First-principles data

Crystal & Symmetry & System & Theory & Remark & Substitutional energy [eV] \\
\hline
LiNbO3-type ZnTiO₃ & - & copper-on-zinc substitution, 1 out of 8 & PBEsol & - & 2.26 \\
RbLiZnO₂ & I-4m2, #119 & sodium-on-lithium substitution, 1 out of 5 & r2SCAN+rVV10 & doubtful: it includes the strain energy of another functional's geometry & 1.65 \\
CuAu-ordered CuAlSe₂ & P-4m2, #115 & lead-on-copper substitution, 1 out of 8 & rVV10 & - & 1.48 \\
Ba5Bi3 & P63/mcm & Cs substituting for Ba (14-fold site), 1 in 20 & PET-OMAD-S (machine-learned potential) & - & 0.31 \\
SrZnSb₂ & P4/nmm, #129 & potassium-on-strontium substitution, 1 out of 8 & MS1 & doubtful: it includes the strain energy of another functional's geometry & 1.47 \\
ScPd6Sb & P4/mmm & Ge substituting for Sb, 1 in 4 & r²SCAN & - & 0.25 \\
Cd₆ZnS₄Se₃ & R3m, #160 & arsenic-on-sulfur substitution (site 3 of 4), 1 out of 12 & PBEsol & doubtful: it relaxed to a cell whose proportions differ from the given one's by over 8% & 2.30 \\
TaNb₅AsP₅ & P1, #1 & lead-on-arsenic substitution, 1 out of 4 & HSE06 & - & 3.88 \\
Pt₇Cu & Fm-3m, #225 & aluminum-on-copper substitution, 1 out of 4 & r2SCAN+SOC & doubtful & -2.29 \\
A15 Ti₃Au & - & tantalum-on-gold substitution, 1 out of 8 & AM05 & doubtful: it includes the strain energy of another functional's geometry & 2.13 \\
AuGaSe2 & P42/m & As substituting for Se, 1 in 16 & MS0 & doubtful: it includes the strain energy of another functional's geometry & 1.75 \\
Mg₄ZrNb₃N₈ & R-3m, #166 & tungsten-on-niobium substitution, 1 out of 6 & r2SCAN+SOC & doubtful: it includes the strain energy of another functional's geometry & 2.08 \\
V₃RuNi₃Si₅ & R3m, #160 & tantalum-on-vanadium substitution (site 2 of 3), 1 out of 9 & PET-OMat-S (machine-learned potential) & - & -0.03 \\
In₄P₂AsSb & I-4, #82 & silicon-on-phosphorus substitution (site 1 of 2), 1 out of 10 & r2SCAN+D3(BJ) & - & 1.71 \\
K₂AgSb & Cmcm, #63 & cadmium-on-silver substitution, 1 out of 8 & r²SCAN & doubtful & 0.67 \\
KNaRu₂O₆ & C2/c, #15 & cesium-on-potassium substitution, 1 out of 4 & PBEsol & not the ground state; doubtful: two programs disagree under PBEsol & 0.17 \\